{"compound": "BaAlAsO", "space_group": "Cmcm", "method": "r2SCAN", "formation enthalpy [eV atom⁻¹]": -2.01}
{"compound": "Si4B2O11", "space_group": "C2/m", "method": "r2SCAN+rVV10", "formation enthalpy [eV atom⁻¹]": -2.82}
{"compound": "AgCu3Ti4O12", "space_group": "Im-3", "method": "r2SCAN", "formation enthalpy [eV atom⁻¹]": -2.20}
{"compound": "Sc2Si3", "space_group": "Cmcm", "method": "r2SCAN", "formation enthalpy [eV atom⁻¹]": -0.59}
{"compound": "TlCrGeSeS3", "space_group": "P2_1/m", "method": "r2SCAN", "formation enthalpy [eV atom⁻¹]": -0.62}
{"compound": "LaMnSi", "space_group": "Pnma", "method": "HSE06", "formation enthalpy [eV atom⁻¹]": -0.58}
{"compound": "Pt4Si7", "space_group": "P63/mmc", "method": "r2SCAN", "formation enthalpy [eV atom⁻¹]": -0.48}
{"compound": "KVO3", "space_group": "P4mm", "experimental value": "KVO3 (orthorhombic, Pbcm): formation enthalpy -1170 kJ/mol", "method": "r2SCAN+rVV10", "formation enthalpy [eV atom⁻¹]": -2.50}
{"compound": "Cu4Si5O12", "space_group": "I-4", "method": "r2SCAN", "formation enthalpy [eV atom⁻¹]": -2.18}
{"compound": "W2Co3Ge", "space_group": "P6_3/mmc", "method": "PBEsol", "formation enthalpy [eV atom⁻¹]": -0.16}
{"compound": "AlIrI2Br4", "space_group": "P-1", "method": "r2SCAN+rVV10", "formation enthalpy [eV atom⁻¹]": -0.73}
{"compound": "CaMg4Se4S", "space_group": "I4/m", "method": "r2SCAN+rVV10", "formation enthalpy [eV atom⁻¹]": -1.66}
{"compound": "Zn2Ga2S5", "space_group": "P1", "method": "r2SCAN", "formation enthalpy [eV atom⁻¹]": -0.88}
{"compound": "Ba2Sr2HfZr3O12", "space_group": "Pm", "method": "r2SCAN", "formation enthalpy [eV atom⁻¹]": -3.60}
{"compound": "ZnMoN2", "space_group": "P6_3/mmc", "method": "r2SCAN", "formation enthalpy [eV atom⁻¹]": -0.42}
{"compound": "Ge2TeSe", "space_group": "R-3m", "method": "r2SCAN+rVV10", "formation enthalpy [eV atom⁻¹]": -0.08}